Q: What does HSE give for ilmenite-type magnesium metagermanate (temperature: 300)?
A: The largest eigenvalue of the κ_l tensor at 300 K (HSE06 + BTE) is 17.52 W m-1 K-1, the direction-averaged LTC in the isotopically pure limit at 300 K (phonon BTE at the HSE06 level) is 16.77 W m-1 K-1, the four-phonon scattering fraction for heat-carrying phonons at 300 K (BTE, HSE06) is 2.9 %, the mean free path above which phonons carry half of the heat at 300 K (Boltzmann transport, HSE06) is 63.0 nm, the a-axis lattice thermal conductivity at 300 K (BTE, HSE06) is 17.52 W m-1 K-1 and the b-axis lattice thermal conductivity at 300 K (HSE06, phonon BTE) is 17.52 W m-1 K-1.

Task: estimate the HSE result for Cu2GeO3 (space group Cmc21) (temperature: 300).
Answer: largest eigenvalue of the κ_l tensor at 300 K (HSE06 + BTE) 3.25 W m-1 K-1, direction-averaged LTC in the isotopically pure limit at 300 K (phonon BTE at the HSE06 level) 2.47 W m-1 K-1, four-phonon scattering fraction for heat-carrying phonons at 300 K (BTE, HSE06) 25.6 %, mean free path above which phonons carry half of the heat at 300 K (Boltzmann transport, HSE06) 7.8 nm, a-axis lattice thermal conductivity at 300 K (BTE, HSE06) 3.25 W m-1 K-1 and b-axis lattice thermal conductivity at 300 K (HSE06, phonon BTE) 2.31 W m-1 K-1

Q: What does HSE give for OsGa3 (space group P42/mnm)?
A: The largest eigenvalue of the κ_l tensor at 300 K (HSE06 + BTE) is 7.58 W m-1 K-1.

Task: estimate the HSE result for chalcopyrite CdSiAs2 (space group I-42d).
Answer: largest eigenvalue of the κ_l tensor at 300 K (HSE06 + BTE) 8.74 W m-1 K-1

Q: What does HSE give for HgZn3O4 (space group Pmn21) (temperature: 300)?
A: The largest eigenvalue of the κ_l tensor at 300 K (HSE06 + BTE) is 7.17 W m-1 K-1, the direction-averaged LTC in the isotopically pure limit at 300 K (phonon BTE at the HSE06 level) is 6.08 W m-1 K-1, the four-phonon scattering fraction for heat-carrying phonons at 300 K (BTE, HSE06) is 14.7 %, the mean free path above which phonons carry half of the heat at 300 K (Boltzmann transport, HSE06) is 49.1 nm, the a-axis lattice thermal conductivity at 300 K (BTE, HSE06) is 5.98 W m-1 K-1 and the b-axis lattice thermal conductivity at 300 K (HSE06, phonon BTE) is 4.55 W m-1 K-1.

Task: estimate the HSE result for Ca4CdSe5 (space group R3m).
Answer: largest eigenvalue of the κ_l tensor at 300 K (HSE06 + BTE) 4.23 W m-1 K-1

Task: estimate the HSE result for Mg5SeS4 (space group R-3m) (temperature: 300).
Answer: largest eigenvalue of the κ_l tensor at 300 K (HSE06 + BTE) 6.24 W m-1 K-1, direction-averaged LTC in the isotopically pure limit at 300 K (phonon BTE at the HSE06 level) 5.83 W m-1 K-1, four-phonon scattering fraction for heat-carrying phonons at 300 K (BTE, HSE06) 13.9 %, mean free path above which phonons carry half of the heat at 300 K (Boltzmann transport, HSE06) 10.7 nm, a-axis lattice thermal conductivity at 300 K (BTE, HSE06) 6.24 W m-1 K-1 and b-axis lattice thermal conductivity at 300 K (HSE06, phonon BTE) 6.24 W m-1 K-1

Task: estimate the HSE result for Y3GaTe2 (space group C2/m) (temperature: 300) (remark: without scattering by electrons; metallic, and in good metals electrons carry most of the heat; the lattice part leaves out scattering by electrons, so may be too high).
Answer: largest eigenvalue of the κ_l tensor at 300 K (HSE06 + BTE) 9.39 W m-1 K-1, direction-averaged LTC in the isotopically pure limit at 300 K (phonon BTE at the HSE06 level) 9.05 W m-1 K-1, a-axis lattice thermal conductivity at 300 K (BTE, HSE06) 9.38 W m-1 K-1, b-axis lattice thermal conductivity at 300 K (HSE06, phonon BTE) 8.21 W m-1 K-1 and phonon thermal conductivity along c at 300 K from Boltzmann transport calculations with the HSE06 hybrid functional 9.01 W m-1 K-1